Simulation summary

- orthorhombic Ge5 Ir3 Sr2 in Ibam: r2SCAN unscreened Drude ħω_p 2.79 eV, smallest principal Drude plasma energy ħω_p 2.71 eV, ħω of the lowest plasmon 16.26 eV, fraction of incident sunlight absorbed by an opaque specimen 48 %, visible transmittance T_vis at a film thickness of 10 nm 31 %, width of the hyperbolic frequency range 0.00 eV